Simulation summary

compound & space group & method & result \\
\hline
Ag3CuI4 & I-42m, no. 121 & r2SCAN+rVV10 & distance to the next valence band 0.00 eV \\
Sr2SnGeN & P21/m, no. 11 & r2SCAN+rVV10 & mean Bader basin volume (Sr) 19.9 Å³; mean Bader basin volume (Sn) 41.5 Å³; mean Bader basin volume (Ge) 24.3 Å³; mean Bader basin volume (N) 19.6 Å³ \\
4H-BaRuO3 & - & HSE06 & hole density of states mass 6.1 m_e; effective density of valence states at 300 K 3.8e+20 per cm³ \\
scheelite EuVO4 & - & HSE06 & calculated least direct gap 2.98 eV \\
Ag6MnGeS8 & F-43m, no. 216 & r2SCAN & electrons per atom (filled shells, Ag 4d) 9.7; band centre from the Fermi level (filled shells, Ag 4d) -3.63 eV; electrons per atom (filled shells, Mn 3d) 5.4; band centre from the Fermi level (filled shells, Mn 3d) -3.08 eV; electrons per atom (filled shells, Ge 4s) 1.2; band centre from the Fermi level (filled shells, Ge 4s) -10.55 eV \\
Fr2RbGaF6 & Fm-3m & r2SCAN & energy above hull 0.0 meV/atom; density 6.02 g/cm³; formation energy with spin-orbit coupling -3.037 eV/atom \\
Th2ZrB6C3 & P6/mmm & r2SCAN & plasma frequency 3.16 eV; rms Fermi velocity 3.95 ×10⁵ m/s; resistivity times mean free path 22.1 ×10⁻¹⁶ Ω m²; lowest plasma frequency 2.96 eV; highest plasma frequency 3.53 eV; resistivity times mean free path along best axis 18.7 ×10⁻¹⁶ Ω m² \\
TiTa2Fe8Al & P3m1, no. 156 & r2SCAN & shear modulus 94.0 GPa; Young's modulus 237 GPa; Poisson ratio 0.26; density 9.32 g/cm³; hydrostatic bulk modulus 163 GPa; universal anisotropy index 0.16 \\
Y2PSe & Pmmn, no. 59 & r2SCAN & unscreened plasma energy of free electrons 4.32 eV; least unscreened plasma energy over polarisations 2.97 eV; lowest plasmon 1.76 eV; interband onset 2.30 eV; width of clear window above plasmon 0.54 eV; sunlight absorbed by an opaque piece 54 % \\
HgS2O7 & P21/c, no. 14 & r2SCAN & bulk over shear modulus 2.37; longitudinal sound speed 2.76 km/s; transverse sound speed 1.44 km/s; mean sound speed 1.61 km/s; Debye temperature 198 K; minimum lattice thermal conductivity 0.54 W/(m K) \\
Ba2ZnReO6 & Fm-3m & HSE06 & sizes of the largest moments within atomic spheres (Re) 0.45 μB \\
ZrPd4Au3 & I4/mmm, no. 139 & r2SCAN & reflectance (450 nm) 59 %; reflectance (550 nm) 62 %; reflectance (633 nm) 59 %; reflectance (650 nm) 59 % \\